formula & symmetry & functional & result \\
\hline
tetragonal UNpSbN2 & I4mm, #107 & DFT-r2SCAN & U–N nearest-neighbor distance 2.21 angstrom; Np–N nearest-neighbor distance 2.31 angstrom; Np–Sb nearest-neighbor distance 3.37 angstrom \\
orthorhombic Co3RhPd & Cmcm, #63 & DFT-r2SCAN & bulk resistivity times mean free path along the axis where the product is largest 15.1 ×10⁻¹⁶ Ω m²; current spin polarisation P 56 % \\
tetragonal CaGaBi2 & P4/nmm, #129 & r2SCAN+rVV10 & mean Bader charge on calcium atoms 1.37 e; mean Bader charge on gallium atoms -0.19 e; mean Bader charge on bismuth atoms -0.59 e \\
monoclinic Ag3Cd2RuO6 & C2/m, #12 & DFT-r2SCAN & Ru–O nearest-neighbor distance 1.96 angstrom; Ag–O nearest-neighbor distance 2.07 angstrom; Cd–O nearest-neighbor distance 2.30 angstrom \\
rhombohedral Mn2Co4GaGe & R-3m, #166 & DFT-r2SCAN & stiffness matrix element C11 377 GPa; stiffness matrix element C12 131 GPa; stiffness matrix element C13 101 GPa; stiffness matrix element C33 408 GPa; stiffness matrix element C44 93.3 GPa; stiffness matrix element C14 -41.6 GPa \\
C8H2O3Br2 & P-1 & r2SCAN+rVV10 & conduction-band effective mass 5.80 mₑ \\
monoclinic Cs6AlSb3 & P21/m, #11 & r2SCAN+rVV10 shifted to the HSE06 gap & refractive index nb at 589 nm 2.96; refractive index n for 589 nm light polarised at 23° to the c axis 3.21; index of refraction at 589 nm along a principal axis tilted 11° from a 3.63 \\
rhombohedral UO2F2 & R-3m, #166 & r2SCAN+rVV10 & valence-band hole effective mass within the ab plane 5.3 mₑ; mh* along c 3.3 mₑ \\
B2 NdZn & - & DFT-r2SCAN & stiffness matrix element C11 82.7 GPa; stiffness matrix element C12 43.6 GPa; stiffness matrix element C44 38.6 GPa \\
tetragonal Sc5Mg4Rh & P4/mmm, #123 & DFT-r2SCAN & volume-specific absorption cross-section σ_abs/V of a small sphere in H₂O (400–700 nm) 24 μm²/μm³; volume-specific absorption cross-section σ_abs/V of a small sphere in H₂O (700–1350 nm) 7.4 μm²/μm³ \\
orthorhombic KAgNpS3 & Cmcm, #63 & r2SCAN shifted to the HSE06 gap & refractive index along the a axis at 589 nm 3.07; refractive index nb at 589 nm 2.33; refractive index at 589 nm for light polarized along c 3.01 \\
cubic MgInF3 & Pm-3m, #221 & DFT-r2SCAN & volume 13.5 Å^3/atom \\
monoclinic C6H24I2N4O2 & P21/c, #14 & r2SCAN+rVV10 & unsigned quadrupole coupling constant (QCC) of I 155 MHz; maximum iodine nuclear quadrupole resonance (NQR) frequency 44.0 MHz \\
tetragonal TaNi4Al5 & P4/mmm, #123 & DFT-r2SCAN & CIELAB lightness L* 76; a* value 3; CIE b* 3; CIELAB chroma C* 4 \\
orthorhombic TiCuZnSn & Pmmm, #47 & DFT-r2SCAN & calculated band gap in the presence of spin-orbit coupling 0.00 eV \\
monoclinic NiICl & C2/m, #12 & DFT-HSE06 & calculated band-gap energy 2.39 eV \\